DFT results

1. FeGaO(PO4) (space group C2/m): r²SCAN formation energy per atom -2.05 eV/atom
2. GdIrSi3 (space group I4mm): r²SCAN formation energy per atom -0.83 eV/atom
3. Ti3Al (space group Fm-3m): r²SCAN formation energy per atom -0.23 eV/atom [lab value: Ti3Al (ε): formation enthalpy -110 kJ/mol]
4. KTh2S4Cl (space group I4/mcm): HSE06+D3 formation energy per atom -2.07 eV/atom
5. RbTlCa2F6 (space group Fm-3m): r²SCAN formation energy per atom -3.49 eV/atom
6. La2CuTcO6 (space group P21/c): r²SCAN formation energy per atom -2.57 eV/atom
7. Rb2HfS3 (space group P6_3/mcm): r2SCAN+rVV10 formation energy per atom -1.68 eV/atom
8. NiFe2TiO6 (space group R-3): r2SCAN+rVV10 formation energy per atom -2.13 eV/atom
9. FeCrO3 (space group Pnma): r²SCAN formation energy per atom -2.04 eV/atom
10. K2CdNiF6 (space group Fm-3m): r²SCAN formation energy per atom -2.66 eV/atom
11. NaAg4Mn2Cl12 (space group P-1): r2SCAN+U+rVV10 formation energy per atom -1.01 eV/atom
12. Cs3MgCl5 (space group I4/mcm): GGA-PBE formation energy per atom -2.01 eV/atom
13. ScNi2BeZn2 (space group P6/mmm): r²SCAN formation energy per atom -0.36 eV/atom
14. Cs2InBi (space group R3): r²SCAN formation energy per atom -0.46 eV/atom
15. PrIr2O6 (space group P-31m): GGA-PBE formation energy per atom -1.44 eV/atom
16. Li2CuO3 (space group C2/m): r²SCAN formation energy per atom -1.31 eV/atom